* bixbyite In2O3 in Ia-3, Be on In's site, charge -1, C1 symmetry: RPBE at r2SCAN's lattice mean distance from Be to 3 O neighbours (for the defect's Be) 1.627 Å